Computed values

Sn_Al at the (211) twin boundary in θ-CuAl2 (solute coverage of 2.71 nm⁻²) was studied in r²SCAN (remark: may include another fault beside the boundary), where its d_min(Sn-Cu) equals 2.60 Å, its d_min(Sn-Al) equals 2.79 Å and its Δδn (normal expansion, relative to clean GB) equals 0.14 Å.